Computed values

We ran r2SCAN+rVV10 on Sn2Bi2STe4 (P-3m1) and found that its hole mass (harmonic mean over directions) is 0.137 m_e.

We ran PET-OMat-S (machine-learned potential) on the Ca-Ag-Ga compound Ca₂AgGa (P4/mmm, no. 123) and found that its lowest optical phonon at the zone centre (negative if imaginary) is 41.57 cm⁻¹.

We ran HSE06 hybrid DFT on Ga₃AlAs₂P₂ (Cmm2, no. 35) and found that its calculated band gap is 1.94 eV.

When Al₃BAs₄ (Amm2, no. 38) is calculated with AFQMC, the cohesive energy is 3.910 eV/atom.

When the Hg-Sn compound Hg₇Sn (Fm-3m, no. 225) is calculated with HSE06 hybrid DFT, the density of states within about 0.2 eV of the Fermi level is 0.293 states/eV per atom.

We ran optB88-vdW on the titanium molybdenum nitride TiMoN₂ (P312, no. 149) and found that its volume is 9.9 Å³/atom.

When the Ta-Ni-Sn compound TaNi₆Sn (P4/mmm, no. 123) ((110) plane strained biaxially by -2%) is calculated with PET-OMat-S (machine-learned potential), the energy relative to the unstrained cell is 10.50 meV/atom and the mean in-plane stress, positive in tension is -6.702 GPa.

When the lithium gallium aluminum selenide Li₂GaAlSe₄ (I-42m, no. 121) is calculated with PBE0+SOC, the volume is 23.0 Å³/atom.